{"formula": "bare Si(111), with adatoms and rest atoms (2×2)", "case": "Cl atom (in Cl3Hf; bonded to Hf; one of 3 alike) of reacted HfCl4 (split into Cl3Hf (on Si) and Cl (on Si)), θ = 0.65 nm⁻²", "xc": "HSE06 ΔSCF on r2SCAN+rVV10 geometries", "remark": "its lab check passed, but had no case like this; the real surface's full reconstruction is left out; other products may be lower", "E_B(Cl 2p3/2) (adsorbate-free surface E_vac = 0, calibrated to one experimental line) [eV]": 203.32}